Computed values

Compound & Symmetry & Case & Functional & Remark & net spin moment [μB/atom] \\
\hline
VMnIrRh & Pmmm & +4.5% biaxial strain in the (001) plane, other dimensions held & DFT (LDA) & doubtful & 0.39 \\
Mn₂Co₃Sn & P3̄m1, no. 164 & fixed Mn₂Co₃Ge cell & DFT (PBEsol) & - & 1.50 \\
BaFe2Ga5 & Immm & - & hybrid DFT (HSE06) & - & 0.69 \\
Ir₄Co₅Ni & P6̄m2, no. 187 & - & DFT (PBEsol) & - & 0.90 \\
NiAuPd₃Ag & P6̄m2, no. 187 & - & LAK & - & 0.19 \\
MnNi₅ & P6̄2m, no. 189 & - & HSE12s & - & 1.62 \\
FeGa & Pm-3m & - & DFT (PBEsol) & - & 0.35 \\
Pd₅Ni₄ & Immm, no. 71 & +2% uniaxial deformation along [100], cell otherwise fixed & DFT (PBEsol) & - & 0.50 \\